First-principles data

an unsupported (101) nanosheet comprising 5 cationic layers of t-ZrO2 (P42/nmc) (Miller indices refer to a 3.6 × 3.6 × 5.2 Å cell, 2×1 supercell, clean surfaces) was studied in r²SCAN+rVV10 (remark: not checked against measurements), where its mean bond length of O bound to 3 cations (at the surface) equals 2.24 Å, its mean Bader charge of O bound to 3 cations (at the surface) equals -1.34 e, its mean bond length of O bound to 4 cations (at the surface) equals 2.21 Å and its mean Bader charge of O bound to 4 cations (at the surface) equals -1.34 e.